Simulation summary

| crystal | symmetry | lab value | method | shear modulus G [GPa] | Young's modulus of elasticity [GPa] | lateral contraction ratio ν | crystallographic density Dx [g/cm³] | bulk modulus [GPa] | AU |
|---|---|---|---|---|---|---|---|---|---|
| triclinic C7H8ClCuN3O2 | No. 2 | - | r2SCAN+rVV10 | 8.6 | 22.6 | 0.32 | 2.09 | 18.3 | 5.1 |
| tetragonal P2 Pu1 S6 | No. 84 | - | r2SCAN+rVV10 | 11.9 | 30.6 | 0.28 | 3.64 | 20.8 | 2.9 |
| cubic Ca1 Pt4 Y1 | No. 216 | - | r2SCAN meta-GGA | 67.9 | 179 | 0.32 | 13.5 | 164 | 0.30 |
| trigonal Bi2 Mg4 O9 | No. 165 | - | r2SCAN meta-GGA | 76.7 | 195 | 0.27 | 6.35 | 140 | 0.08 |
| tetragonal Se4 Sn1 Zn2 | No. 111 | - | r2SCAN+rVV10 | 25.2 | 63.9 | 0.27 | 5.36 | 46.2 | 1.2 |
| CdMn(CO3)2 | R-3 | - | r2SCAN+U | 41.5 | 110 | 0.33 | 4.38 | 103 | 0.99 |
| spinel Tm2CdS4 | - | density = 5.64 g/cm³ (spinel, X-ray density) | r2SCAN meta-GGA | 25.7 | 68.8 | 0.34 | 5.60 | 71.6 | 0.55 |
| hexagonal Al1 Bi2 Ti6 | No. 189 | - | r2SCAN meta-GGA | 54.8 | 140 | 0.28 | 7.04 | 105 | 0.05 |